DFT results

C12H10Cl2N2S2 in Cc
functional: r2SCAN+rVV10
mean atomic volume: 11.3 A^3/atom